First-principles data

## layered LiVO₂
r2SCAN+D3 results
average volume per atom: 8.6 Å³/atom